PBEsol gives Pb2Hg3S2Te3 (Cm, #8) (lattice fixed to that of Cd2Hg3S2Te3) (remark: doubtful: the gap is so narrow that the bands may be inverted) a mean electron mass of 0.17 m_e.

LDA predicts that Ru2CdP (Cmcm, #63) has a density of states within about 0.2 eV of the Fermi level of 0.744 states/eV per atom.

TM gives NbWCu2Rh2 (Imm2) (remark: doubtful: it includes the strain energy of another functional's geometry) an energy of formation of 0.05 eV/atom.

HSEsol predicts that Bi2Ga2Te5 (P-3m1, #164) has a density of states within about 0.2 eV of the Fermi level of 0.281 states/eV per atom.

r2SCAN+rVV10 gives boron nitride (P-6m2, #187) (+3% [1-100] uniaxial strain) an energy relative to the unstrained cell of 20.73 meV/atom and a uniaxial stress, positive in tension of 25.30 GPa.

HSE06+D3 gives C4H10N2O2 (Pnma, #62) ((100) biaxial strain, ε = +0.8%) a mean electron mass of 2.15 m_e.

optPBE-vdW predicts that Nb3Hf2Te4 (Cm, #8) (remark: doubtful: it includes the strain energy of another functional's geometry) has an energy of formation of -0.46 eV/atom.

r2SCAN predicts that C49-titanium disilicide has an energy of formation of -0.54 eV/atom. As measured, TiSi2 (Fddd) has a formation enthalpy of -42.9 kcal/mol (298 K).

HSE06+D3 gives neon (Fm-3m, #225) (P = 4 GPa) a density of 2.476 g/cm³. When Ne (solid, Fm-3m) at ambient pressure is measured, the density is 1.51 g/cm³ (solid).

r2SCAN gives AlTaGe (I4mm, #107) an energy of formation of -0.09 eV/atom.

PBEsol gives Rb4ZrTiAs4 (I222) (on the lattice of Rb4ZrTiSb4) a calculated band gap of 0.57 eV.

PET-OMat-S (machine-learned potential) gives Cu2SrO2 (I41/amd, #141) ((001) biaxial strain, ε = +2%) a volume of 15.4 Å³/atom.

HSE03 gives Pd4Co2Fe3Mn (Pmm2, #25) a density of states within about 0.2 eV of the Fermi level of 0.433 states/eV per atom, a spin polarisation near the Fermi level of -51.78 % and a largest spin moment on one atom of 3.926 μB.

LDA predicts that OsRb3S4 (I4/mmm, #139) has a net moment of 0.00 μB/atom.

evGW0@r2SCAN predicts that MgZn4SSe4 (I-4m2) (on the lattice of CdZn4SSe4) has a calculated smallest direct gap of 2.913 eV.

HSE06 predicts that Cr4InTe8 (F-43m) (spins up-up-down-down) has a largest spin moment on one atom of 3.178 μB.